At the r²SCAN level, Pd₃Al₂ in I4/mmm, tetragonal shows a volume of 14.3 Å³/atom.

According to r2SCAN+rVV10, Zn₄BeS₅ in I4̄, tetragonal has a volume of 18.2 Å³/atom.

According to r2SCANh, Ga₂SiSe in I4̄2d, tetragonal has a volume of 23.0 Å³/atom.

At the r²SCAN level, Ta2AuAl3 in P63/mmc shows a volume of 15.8 Å³/atom.

At the r²SCAN level, Sr₂W₂N₅ in Ima2, orthorhombic shows a volume of 14.6 Å³/atom.

At the r²SCAN level, Hf4C3O in Cmmm shows a volume of 12.3 Å³/atom.

At the r2SCAN+U level, Cr₃Ta₈O₂₄ in P2/m, monoclinic shows a volume of 11.6 Å³/atom.

According to r2SCAN+rVV10, ordered Mg₀.₅Cd₀.₅Te in P4̄m2, tetragonal has a volume of 34.0 Å³/atom.

According to HSE06, NaBaLaWO₆ in Pnnn, orthorhombic has a volume of 15.0 Å³/atom.

According to r²SCAN, ZrTa₂C in Cmmm, orthorhombic has a volume of 16.3 Å³/atom.

At the r2SCAN+rVV10 level, LiFeP in P4/nmm, tetragonal shows a volume of 13.8 Å³/atom.

At the r²SCAN level, ordered Hf₁.₅Ti₀.₅N in Amm2, orthorhombic shows a volume of 14.6 Å³/atom.